Computed values

Crystal, System, Functional, Remark, Result
hfac (hexafluoroacetylacetonate) H-loss step Ir(hfac)(CO)₂* → Ir(CF₃C(O)CC(CF₃)O)(CO)₂* + H* on Ir(111) precovered with 7.4 Si per nm², "1.61 nm² cell, hfac: hexafluoroacetylacetonate", harmonic transition-state theory on rev-vdW-DF2, "this method missed its lab check on clean surfaces' barriers; the surface itself rearranges; may be too fast, as any rise to the separated fragments isn't counted", log₁₀ of the forward rate constant kf (s⁻¹) at 200 °C -5.3; log₁₀ of the forward rate constant kf (s⁻¹) at 300 °C -1.9; log₁₀ of the forward rate constant kf (s⁻¹) at 400 °C 0.5; log10 of the reactive sticking coefficient at 300 °C 0.0
the reaction Mo(cyclo[CCHCHCHCHCH])(CO)3* → Mo(CO)3* + cyclo[CCHCHCHCHCH]* on Mo(110), -, harmonic transition-state theory on RPBE//rev-vdW-DF2, "an adsorbate's ring lies on the surface, and has nearly left its metal", log₁₀ of the forward rate constant kf (s⁻¹) at 200 °C 4.3; log₁₀ of the forward rate constant kf (s⁻¹) at 300 °C 5.6; log₁₀ of the forward rate constant kf (s⁻¹) at 400 °C 6.5
zinc-assisted abstraction RuCl₂(CO)₃* + Zn* → RuCl(CO)₃* + ZnCl* on Ru(0001) precovered with 15.7 Zn per nm², simulation cell of 1.59 nm² in the surface plane, harmonic transition-state theory on rev-vdW-DF2, "this method missed its lab check on clean surfaces' barriers; it may split as it lands; may be too fast, as any rise to the separated fragments isn't counted", "log₁₀(k1/s⁻¹), forward step, per site with θ = 1 for each adsorbed reactant, T = 200 °C 13.0; log₁₀(k1/s⁻¹), forward step, per site with θ = 1 for each adsorbed reactant, T = 300 °C 13.1; log₁₀(k1/s⁻¹), forward step, per site with θ = 1 for each adsorbed reactant, T = 400 °C 13.1"
reaction Ni(EtCp)2* → Ni(EtCp)* + (EtCp)* on Ni/Si-terminated NiSi(111) precovered with 2.6 H per nm², simulation cell of 1.54 nm² in the surface plane, harmonic transition-state theory on r²SCAN+rVV10//rev-vdW-DF2, "the same calculation in rev-vdW-DF2 missed its lab check on clean surfaces' barriers; DFT didn't follow the whole path; may be too fast, as any rise to the separated fragments isn't counted", log₁₀ of the forward rate constant kf (s⁻¹) at 200 °C 0.7; log₁₀ of the forward rate constant kf (s⁻¹) at 300 °C 2.9; log₁₀ of the forward rate constant kf (s⁻¹) at 400 °C 4.4
"C–H bond cleavage in adsorbed 1,3-cyclohexadiene to give cyclo[CH₂CHCHCHCHCH]* and H* on Rh(100)", "chd: 1,3-cyclohexadiene", harmonic transition-state theory on RPBE//rev-vdW-DF2, -, "log₁₀ of the forward rate constant kf (s⁻¹) at 200 °C 10.9; log₁₀ of the forward rate constant kf (s⁻¹) at 300 °C 11.3; log₁₀ of the forward rate constant kf (s⁻¹) at 400 °C 11.6; log10 of the reverse rate constant in s⁻¹ at 300 °C, per site at unit coverages 5.8; log10 of the reactive sticking coefficient at 300 °C 0.0"
AlH₂(CH₃)* dissociation into AlH₂* and CH₃* on the Al/Ru-terminated RuAl(110) surface, -, harmonic transition-state theory on RPBE//rev-vdW-DF2, "a bond is so stretched that an adsorbate may be little more than its pieces; the barrier may be far too high, as the path may not begin at the reactant's lowest pose; no saddle, as the path falls straight to the products", log₁₀ of the forward rate constant kf (s⁻¹) at 200 °C -3.0; log₁₀ of the forward rate constant kf (s⁻¹) at 300 °C -0.5; log₁₀ of the forward rate constant kf (s⁻¹) at 400 °C 1.3
reaction NiCl₂* + H* → NiCl* + HCl* on Al/Ni-terminated NiAl(110) precovered with 12.8 H per nm², simulation cell of 0.94 nm² in the surface plane, harmonic transition-state theory on r²SCAN+rVV10//rev-vdW-DF2, "the same calculation in rev-vdW-DF2 missed its lab check on clean surfaces' barriers; the layer rearranges into a higher form than its reference, and a lower one may exist", "log₁₀(k1/s⁻¹), forward step, per site with θ = 1 for each adsorbed reactant, T = 200 °C 2.0; log₁₀(k1/s⁻¹), forward step, per site with θ = 1 for each adsorbed reactant, T = 300 °C 4.3; log₁₀(k1/s⁻¹), forward step, per site with θ = 1 for each adsorbed reactant, T = 400 °C 5.8; log10 of the reverse rate constant in s⁻¹ at 300 °C, per site at unit coverages 10.0"
the reaction SiHCl3* → SiHCl2* + Cl* on Si-terminated tetragonal MoSi2(112) precovered with 12.1 O per nm², 1.24 nm² cell, harmonic transition-state theory on optB88-vdW//rev-vdW-DF2, "the same calculation in rev-vdW-DF2 missed its lab check on clean surfaces' barriers; the surface itself rearranges; the layer has a lower arrangement that the search missed; may include a further rebuilding of the surface; the barrier may be too low, as DFT didn't follow the whole path", "log₁₀ of the forward rate constant kf (s⁻¹) at 200 °C -0.2; log₁₀ of the forward rate constant kf (s⁻¹) at 300 °C 2.0; log₁₀ of the forward rate constant kf (s⁻¹) at 400 °C 3.6; log10 of the reverse rate constant in s⁻¹ at 300 °C, per site at unit coverages 0.8"